r2SCAN run on Pu2Rh3As (R-3m) finished: electrons per atom (filled shells, As 4s) = 1.4, band centre from the Fermi level (filled shells, As 4s) = -12.49 eV, electrons per atom (filled shells, As 4p) = 3.3, band centre from the Fermi level (filled shells, As 4p) = -4.83 eV
r2SCAN run on rhombohedral ZnK6F12 (R-3) finished: nearest neighbours (Zn–F) = 1.96 Å, nearest neighbours (F–F) = 1.97 Å, nearest neighbours (K–F) = 2.60 Å
r2SCAN+rVV10 run on trigonal OsTlLiBr6 (P-31c) finished: magnetic moment = 0.00 μB per atom
r2SCAN shifted to the HSE06 gap run on orthorhombic CoCa7N6 (Pbcn) finished: computed onset above band gap = 0.16 eV, onset of direct absorption at 10 per μm = 2.36 eV, direct absorption at 589 nm = 0.74 per μm, efficiency of an ideal solar cell 0.5 μm thick by direct absorption = 19.8 %
r2SCAN run on monoclinic ordered YTe0.25Se0.25S0.5 (P2/m) finished: resistivity times mean free path along worst axis = 86.8 ×10⁻¹⁶ Ω m²
r2SCAN+rVV10 run on triclinic C4H16Br3CeO4 (P-1) finished: formation energy = -0.76 eV per atom
r2SCAN+U run on Na3Fe5O9 (C2/c) finished: nearest neighbours (Fe–O) = 1.85 Å, nearest neighbours (Na–O) = 2.26 Å
r2SCAN+rVV10 run on CuTe2 (Pnnm) finished: plasma frequency = 4.59 eV, rms Fermi velocity = 6.31 ×10⁵ m/s, resistivity times mean free path = 15.5 ×10⁻¹⁶ Ω m², lowest plasma frequency = 4.17 eV, highest plasma frequency = 4.95 eV, resistivity times mean free path along best axis = 13.6 ×10⁻¹⁶ Ω m²
r2SCAN + SOC run on triclinic C12H19NNiSi (P-1) finished: valence spin splitting = 0.00 meV, valence spin splitting coefficient α = 0.00 eV Å, conduction spin splitting = 0.00 meV, conduction spin splitting coefficient α = 0.00 eV Å
r2SCAN run on tetragonal IrRuHf2 (P4/mmm) finished: mean Bader basin volume (Hf) = 12.6 Å³, mean Bader basin volume (Ru) = 20.8 Å³, mean Bader basin volume (Ir) = 22.5 Å³
r2SCAN run on Y5PtIn4 (P4/mmm) finished: states at the Fermi level = 0.54 per eV per atom
r2SCAN run on ZrRu6P4 (P-6m2) finished: states at the Fermi level = 0.36 per eV per atom
r2SCAN+rVV10 run on monoclinic PaHI6 (C2/m) finished: hole mass (at 8° from [101]) = 0.75 m_e, hole mass (along b) = 0.87 m_e, hole mass (at 7° from [10−1]) = 10 m_e
r2SCAN run on orthorhombic IrNi2Nb (Cmcm) finished: mean Bader charge (Nb) = 1.46 e, mean Bader charge (Ni) = -0.21 e, mean Bader charge (Ir) = -1.05 e
r2SCAN run on SrCa2Ag4 (Immm) finished: colour CIELAB (L*) = 87, colour CIELAB (a*) = -2, colour CIELAB (b*) = 2, colour CIELAB (C*) = 3
r2SCAN+rVV10 run on hexagonal BaAs (P-6m2) finished: electron mass (in the ab plane) = 0.70 m_e, electron mass (along c) = 0.083 m_e